DFT results

When HCN adsorbed on Ru(0001) is calculated with detailed balance with unit sticking on rev-vdW-DF2 (remark: this method missed its lab check on binding energies), the log10 of the desorption rate constant in s⁻¹ (200 °C) is -4.6, the log10 of the desorption rate constant in s⁻¹ (300 °C) is -0.9 and the log10 of the desorption rate constant in s⁻¹ (400 °C) is 1.7.

We ran detailed balance with unit sticking on RPBE//rev-vdW-DF2 on HN(CH3)2/PtSi(011), Si-terminated, axes b < a < c (remark: the same calculation in rev-vdW-DF2 missed its lab check on binding energies) and found that its log10 of the desorption rate constant in s⁻¹ (200 °C) is 8.8, its log10 of the desorption rate constant in s⁻¹ (300 °C) is 10.2 and its log10 of the desorption rate constant in s⁻¹ (400 °C) is 11.2.

When SiCl2F2(ads) on NbSi2(10-12) with Si termination is calculated with detailed balance with unit sticking on r2SCAN+rVV10//rev-vdW-DF2 (remark: the same calculation in rev-vdW-DF2 missed its lab check on binding energies), the log10 of the desorption rate constant in s⁻¹ (200 °C) is 13.0, the log10 of the desorption rate constant in s⁻¹ (300 °C) is 13.4 and the log10 of the desorption rate constant in s⁻¹ (400 °C) is 13.7.

When SiHCl3(ads) on Mo3Si(110) with Si termination is calculated with detailed balance with unit sticking on rev-vdW-DF2 (remark: this method missed its lab check on binding energies), the log10 of the desorption rate constant in s⁻¹ (200 °C) is 11.2, the log10 of the desorption rate constant in s⁻¹ (300 °C) is 12.0 and the log10 of the desorption rate constant in s⁻¹ (400 °C) is 12.4.

When C2H4 adsorbed on Si-terminated NiSi2(111) is calculated with detailed balance with unit sticking on rev-vdW-DF2 (remark: this method missed its lab check on binding energies), the log10 of the desorption rate constant in s⁻¹ (200 °C) is 5.5, the log10 of the desorption rate constant in s⁻¹ (300 °C) is 7.4 and the log10 of the desorption rate constant in s⁻¹ (400 °C) is 8.8.

We ran detailed balance with unit sticking on optB88-vdW//rev-vdW-DF2 on Al(MeCp)(CH3)2 adsorbed on Al/Sc-terminated Al3Sc(111) (remark: the same calculation in rev-vdW-DF2 missed its lab check on binding energies; some starts fell apart, so it may be short-lived) and found that its log10 of the desorption rate constant in s⁻¹ (200 °C) is 2.2, its log10 of the desorption rate constant in s⁻¹ (300 °C) is 5.0 and its log10 of the desorption rate constant in s⁻¹ (400 °C) is 7.0.

When AlCl adsorbed on Co(0001) is calculated with detailed balance with unit sticking on rev-vdW-DF2 (remark: this method missed its lab check on binding energies), the log10 of the desorption rate constant in s⁻¹ (200 °C) is -12.2, the log10 of the desorption rate constant in s⁻¹ (300 °C) is -7.4 and the log10 of the desorption rate constant in s⁻¹ (400 °C) is -4.1.

When SiBr2 adsorbed on Si-terminated hexagonal MoSi2(10-11) is calculated with detailed balance with unit sticking on rev-vdW-DF2 (remark: this method missed its lab check on binding energies; some starts fell apart, so it may be short-lived), the log10 of the desorption rate constant in s⁻¹ (200 °C) is -8.0, the log10 of the desorption rate constant in s⁻¹ (300 °C) is -3.6 and the log10 of the desorption rate constant in s⁻¹ (400 °C) is -0.6.

When NH3 adsorbed on Si-terminated TaSi2(10-12) is calculated with detailed balance with unit sticking on r2SCAN+rVV10//rev-vdW-DF2 (remark: the same calculation in rev-vdW-DF2 missed its lab check on binding energies), the log10 of the desorption rate constant in s⁻¹ (200 °C) is 6.7, the log10 of the desorption rate constant in s⁻¹ (300 °C) is 8.2 and the log10 of the desorption rate constant in s⁻¹ (400 °C) is 9.3.

We ran detailed balance with unit sticking on r2SCAN+rVV10//rev-vdW-DF2 on CH3CCH adsorbed on Al/Ni-terminated NiAl(110) (remark: the same calculation in rev-vdW-DF2 missed its lab check on binding energies) and found that its log10 of the desorption rate constant in s⁻¹ (200 °C) is -6.5, its log10 of the desorption rate constant in s⁻¹ (300 °C) is -2.4 and its log10 of the desorption rate constant in s⁻¹ (400 °C) is 0.5.

When WOBr/W(110) is calculated with detailed balance with unit sticking on RPBE//rev-vdW-DF2 (remark: the same calculation in rev-vdW-DF2 missed its lab check on binding energies), the log10 of the desorption rate constant in s⁻¹ (200 °C) is -37.9, the log10 of the desorption rate constant in s⁻¹ (300 °C) is -28.0 and the log10 of the desorption rate constant in s⁻¹ (400 °C) is -21.1.

When O2 on the Ru/Si-terminated CsCl-type RuSi(110) surface is calculated with detailed balance with unit sticking on RPBE//rev-vdW-DF2 (remark: the same calculation in rev-vdW-DF2 missed its lab check on binding energies), the log10 of the desorption rate constant in s⁻¹ (200 °C) is 8.8, the log10 of the desorption rate constant in s⁻¹ (300 °C) is 10.2 and the log10 of the desorption rate constant in s⁻¹ (400 °C) is 11.1.

When CH3NCH2 adsorbate on the silicon-terminated (112) face of tetragonal-phase WSi2 is calculated with detailed balance with unit sticking on rev-vdW-DF2 (remark: this method missed its lab check on binding energies; the surface itself rearranges), the log10 of the desorption rate constant in s⁻¹ (200 °C) is 0.4, the log10 of the desorption rate constant in s⁻¹ (300 °C) is 3.4 and the log10 of the desorption rate constant in s⁻¹ (400 °C) is 5.5.

When C2H6 on Al-terminated γ-TiAl(110) is calculated with detailed balance with unit sticking on rev-vdW-DF2 (remark: this method missed its lab check on binding energies), the log10 of the desorption rate constant in s⁻¹ (200 °C) is 12.2, the log10 of the desorption rate constant in s⁻¹ (300 °C) is 12.3 and the log10 of the desorption rate constant in s⁻¹ (400 °C) is 12.4.

We ran detailed balance with unit sticking on RPBE//rev-vdW-DF2 on AlH(CH3)F(ads) on RuAl(100) with Al termination (remark: the same calculation in rev-vdW-DF2 missed its lab check on binding energies) and found that its log10 of the desorption rate constant in s⁻¹ (200 °C) is 0.2, its log10 of the desorption rate constant in s⁻¹ (300 °C) is 3.3 and its log10 of the desorption rate constant in s⁻¹ (400 °C) is 5.5.

We ran detailed balance with unit sticking on RPBE//rev-vdW-DF2 on CpH adsorbed on Ni-terminated δ-Ni2Si(100) (axes b < a < c) (remark: the same calculation in rev-vdW-DF2 missed its lab check on binding energies) and found that its log10 of the desorption rate constant in s⁻¹ (200 °C) is 8.1, its log10 of the desorption rate constant in s⁻¹ (300 °C) is 9.8 and its log10 of the desorption rate constant in s⁻¹ (400 °C) is 10.9.